First-principles data

crystal; method; remark; activation barrier relative to the adsorbed reactant [eV]
the reaction SiH2OH* → SiH2* + OH* on Mo(321); r2SCAN+rVV10//rev-vdW-DF2; the same calculation in rev-vdW-DF2 missed its lab check; 0.49
reaction cyclo[C(CH(CH)(CH2))CCHC(CH3)(O)CCH]* → CH3C(O)CCHC(CCH)CH(CH)CH2* on Ru(10-15); r2SCAN+rVV10//rev-vdW-DF2; the same calculation in rev-vdW-DF2 missed its lab check; 1.12